HfTa2W2C5 (P63/mmc)
functional: r2SCAN meta-GGA
V/N: 11.1 Å^3/atom

Cr3GaN (P-4m2), double counting: fixed, kelvin: 600
functional: PBEsol+DMFT at 600 K with a fixed double counting
smaller of the magnetic-ion shares of the valence and conduction band edge states in DMFT, taken as 0 when no gap exists or a wide band sets it: 0.0 %

CuPt-ordered In0.5Ga0.5Sb (R3m, rhombohedral)
functional: r2SCAN+rVV10
formation energy per atom: -0.18 eV/atom

orthorhombic Mn2N3Na (Cmc2_1, orthorhombic)
functional: r2SCAN meta-GGA
site magnetic moment (max.): 2.30 μ_B
saturation magnetization: 0.00 T
magnitude of the spin polarization at the Fermi level: 0.0 %
energy change from FM to the most stable non-FM ordering: -21 meV per magnetic atom

trigonal Cl4O3SSe (P-3, trigonal)
functional: r2SCAN meta-GGA
computed band gap E_g: 2.28 eV

orthorhombic Cl6NiRbW (Pmma, orthorhombic)
functional: r2SCAN+U+rVV10
magnetization M: 0.56 μ_B/atom

monoclinic CsORb (P2_1/m, monoclinic)
functional: r2SCAN meta-GGA
ρ_calc: 4.52 g cm⁻³
energy of cohesion: 2.49 eV/atom

monoclinic KHSO5·H2O (C2/c, monoclinic)
functional: r2SCAN+rVV10
ρ_calc: 2.25 g cm⁻³
energy above the convex hull of competing phases: 96 meV per atom
energy of cohesion: 3.84 eV/atom

FeCoAs (P-62m)
functional: r2SCAN meta-GGA
bulk modulus B_0: 161 GPa

monoclinic Li2O7Pt3 (C2/m, monoclinic)
functional: r2SCAN meta-GGA
formation energy per atom: -1.00 eV/atom

cubic La7Se8 (Fm-3m, cubic)
functional: r2SCAN meta-GGA
magnetization M: 0.00 μ_B/atom

orthorhombic LiMnNaO2 (Amm2, orthorhombic)
functional: DFT (PBEsol)
ρ_calc: 3.22 g cm⁻³

rhombohedral MgO3V (R-3, rhombohedral)
functional: r2SCAN meta-GGA
formation energy per atom: -2.79 eV/atom

orthorhombic ordered EuIrAs0.5P0.5 (Pmc2_1, orthorhombic)
functional: r2SCAN meta-GGA
ρ_calc: 10.53 g cm⁻³
energy of cohesion: 5.22 eV/atom
DOS(E_F): 1.05 per eV per atom

monoclinic FeSe4V2 (C2/m, monoclinic)
functional: r2SCAN+rVV10
ρ_calc: 5.92 g cm⁻³
energy above the convex hull of competing phases: 16 meV per atom
energy of cohesion: 4.47 eV/atom
DOS(E_F): 0.19 per eV per atom

CrCoB8 (P2/m)
functional: r2SCAN meta-GGA
site magnetic moment (max.): 0.73 μ_B
saturation magnetization: 0.00 T
magnitude of the spin polarization at the Fermi level: 0.0 %
energy change from FM to the most stable non-FM ordering: -21 meV per magnetic atom

monoclinic Mg4O5Pd (C2/m, monoclinic)
functional: DFT (PBE)
V/N: 10.1 Å^3/atom

orthorhombic HfIr4Ni2W (Amm2, orthorhombic)
functional: r2SCAN meta-GGA
site magnetic moment (max.): 0.39 μ_B
saturation magnetization: 0.14 T
magnitude of the spin polarization at the Fermi level: 3 %
energy change from FM to the most stable non-FM ordering: 7 meV per magnetic atom

YFe2GaC (Cmcm)
functional: r2SCAN meta-GGA
V/N: 14.3 Å^3/atom

tetragonal Bi4O8S4Th3 (I4/mmm, tetragonal)
functional: r2SCAN+rVV10
CBM effective mass: 0.24 m_e

Na2LiPS4 (I-4)
functional: HSE06 hybrid DFT
magnetization M: 0.00 μ_B/atom

monoclinic K2MnO4Ru (P2/m, monoclinic)
functional: r2SCAN+U
ρ_calc: 4.73 g cm⁻³
energy above the convex hull of competing phases: 58 meV per atom

orthorhombic ordered Zr0.5Ti2.5BeN (Amm2, orthorhombic)
functional: r2SCAN meta-GGA
ρ_calc: 4.76 g cm⁻³
energy above the convex hull of competing phases: 18 meV per atom
energy of cohesion: 5.56 eV/atom
DOS(E_F): 0.75 per eV per atom

hexagonal B3Re7 (P6_3mc, hexagonal)
functional: DFT (PBE)
formation energy per atom: -0.22 eV/atom